Simulation summary

| Compound | Space group | Theory | Result |
|---|---|---|---|
| HgP2 | P-3m1 | r2SCAN+rVV10 | Hg 5d orbital occupancy per atom 10; band center ε_5d − E_VBM of occupied Hg states -6.10 eV; P 3p orbital occupancy per atom 3.3; band center ε_3p − E_VBM of occupied P states -4.82 eV |
| FePd9Bi2 | P4/mmm | DFT-r2SCAN | enthalpy of formation -0.20 eV atom⁻¹ |
| Ni8Al | I4/mmm | DFT-r2SCAN | enthalpy of formation -0.17 eV atom⁻¹ |
| MoCoGe | Pnma | DFT-r2SCAN | product of resistivity and electron mean free path along the least favourable axis 30.0 ×10⁻¹⁶ Ω m²; degree of spin polarization of the current 15 % |
| Y2FeNpO8 | Cmmm | r2SCAN+U | E_above_hull 123 meV/atom; volumetric mass density 6.05 g/cc; spin-orbit-corrected formation energy per atom -3.004 eV atom⁻¹ |
| ZrNb2Te6 | C2/m | r2SCAN+rVV10 | total DOS at the Fermi energy calculated with SOC 0.29 per eV per atom |
| Pd6PtZn2 | P4_2/mnm | DFT-r2SCAN | saturation magnetization 0.058 T; spin polarization of the density of states at the Fermi level -40 % |
| SrGaOsO5 | C2/c | DFT-r2SCAN | effective mass of holes at 3° to the c-axis 0.89 mₑ; hole effective mass at 3° from the normal to the bc plane 9.5 mₑ; b-axis hole mass m_h,b 39 mₑ |
| RbNaPbCl6 | P312 | r2SCAN+rVV10 | m_e* 1.60 mₑ |
| SrIr2Sn2 | I4/mmm | DFT-r2SCAN | mean ε2 over 800–2500 nm (interband only, no Drude term) 22 |
| Li2LaTcN4 | Pmn2_1 | DFT-r2SCAN | mean Bader effective charge Q_B of Li 0.88 e; mean Bader effective charge Q_B of La 2.00 e; mean Bader effective charge Q_B of Tc 2.00 e; mean Bader effective charge Q_B of N -1.44 e |
| Ca2RuN2 | C2/m | DFT-r2SCAN | mean Bader effective charge Q_B of Ca 1.42 e; mean Bader effective charge Q_B of Ru 0.19 e; mean Bader effective charge Q_B of N -1.51 e |
| Ba2InCrTe5 | Cmc2_1 | r2SCAN+rVV10 | V/N 34.4 Å³/atom |
| Mo8Fe | I4/mmm | DFT-r2SCAN | total magnetic moment per atom 0.00 μB/atom |
| K3LaEr2Se6 | C2/m | r2SCAN+rVV10 | enthalpy of formation -2.06 eV atom⁻¹ |
| HfNi4Al | F-43m | DFT-r2SCAN | V_zz(Hf) 0.00 ×10²¹ V/m²; V_zz(Ni) -4.62 ×10²¹ V/m²; EFG asymmetry parameter η at the Ni site 0.00; magnitude of e²qQ/h at the Ni site 18.1 MHz; highest ν_NQR(Ni) 9.04 MHz; V_zz(Al) 0.00 ×10²¹ V/m² |
| La4PdGa | C2/c | DFT-r2SCAN | elastic modulus c46 0.7 GPa |
| La2IrIn | Cmcm | DFT-r2SCAN | absorption cross section per unit volume of a small sphere in water from 400 to 700 nm 18 μm²/μm³; absorption cross section per unit volume of a small sphere in water from 700 to 1350 nm 6.9 μm²/μm³ |
| Ag6AuZn2 | C2/m | DFT-r2SCAN | V_zz(Zn) 2.15 ×10²¹ V/m²; EFG asymmetry parameter η at the Zn site 0.34; magnitude of e²qQ/h at the Zn site 6.34 MHz; highest ν_NQR(Zn) 1.86 MHz |
| Li3Ni3O3F5 | Cm | DFT-HSE06 | largest magnitude of the magnetisation integrated over one Ni-centred atomic sphere 1.74 μB; largest magnitude of the magnetisation integrated over one O-centred atomic sphere 0.16 μB |
| Rb2NpBr4F2 | C2/m | r2SCAN+rVV10 | hole effective mass perpendicular to the ab plane 6.6 mₑ; m_h* (∥ a) 18 mₑ; b-axis hole mass m_h,b 34 mₑ |
| Nb2Co2AlBi | I-42d | r2SCAN shifted to the HSE06 gap | computed excess of the optical onset over the energy gap 0.24 eV; optical absorption edge at 10 μm⁻¹ (direct transitions only) 1.80 eV; α_direct at λ = 589 nm 35 per μm; theoretical maximum power conversion efficiency of a 0.5 μm thick solar cell from direct absorption 27.0 % |
| K2NaTlBr4 | P2/m | r2SCAN+rVV10 | K 3p orbital occupancy per atom 6.0; band center ε_3p − E_VBM of occupied K states -12.48 eV; Tl 6s orbital occupancy per atom 1.9; band center ε_6s − E_VBM of occupied Tl states -3.30 eV; Tl 6p orbital occupancy per atom 0.9; Br 4p orbital occupancy per atom 5.7 |
| tetragonal Heusler Rh2CoSb | - | DFT-r2SCAN | V/N 14.6 Å³/atom |
| RhI2Br | C2/m | r2SCAN+rVV10 | enthalpy of formation -0.42 eV atom⁻¹ |
| Sn4SI6 | C2/m | r2SCAN+rVV10 | average Bader volume of Sn 25.4 Å^3; average Bader volume of S 25.8 Å^3; average Bader volume of I 44.5 Å^3 |
| BiMgPuO6 | P-31c | DFT-r2SCAN | computed smallest direct gap 1.19 eV; computed band gap in the presence of spin-orbit coupling 0.97 eV |
| RbLiF3 | P2_1/c | DFT-r2SCAN | Rb 4p orbital occupancy per atom 6.0; band center ε_4p − E_VBM of occupied Rb states -6.97 eV; F 2p orbital occupancy per atom 5.6; band center ε_2p − E_VBM of occupied F states -1.35 eV |
| Y5Ag2In4 | Pbam | DFT-r2SCAN | electronic density of states at the Fermi level N(E_F) 0.62 per eV per atom |
| GdBiF6 | Amm2 | DFT-r2SCAN | m_h* (∥ a) 1.2 mₑ; effective mass of holes in the c direction 3.5 mₑ; b-axis hole mass m_h,b 6.2 mₑ |
| Li4MnTiO6 | C2 | r2SCAN+U | DOS effective mass m_d* of the conduction band 4.8 mₑ; 300 K effective density of conduction-band states N_C 2.7e+20 per cm³; energy separation to the next conduction band of the same spin 0.10 eV; energy of the opposite-spin conduction band minimum above the CBM 0.52 eV; hole effective mass m_p* 2.9 mₑ; density-of-states mass m_d* for holes 3.1 mₑ |
| Eu2SeAt2 | R-3m | r2SCAN+rVV10 | m_e* 0.53 mₑ |